First-principles data

r2SCAN+rVV10 gives CuInY in No. 189 a volume of 20.6 Å³ per atom.
r2SCAN gives a single zinc impurity atom in Ge24Pt11Zn in No. 10 (remark: with the Zn on Ge) a heat of solution of the dopant of 0.49 eV, a heat of solution of the dopant at saturation of 0.75 eV, a change of volume by one atom of the dopant of 0.9 Å³ and a binding energy of the dopant with a vacancy of 0.58 eV.
r2SCAN+DMFT at 600 K with a fixed double counting predicts that Fe8Pt in No. 139 (double counting: fixed, kelvin: 600) has a magnetic ions' share of the states at the poorer edge of the gap by DMFT, taken as 0 if there is no gap or a wide band sets it of 0.00 %.
r2SCAN predicts that InTa4 in No. 166 (slab: large) has an adsorption energy of H by r2SCAN of -0.92 eV.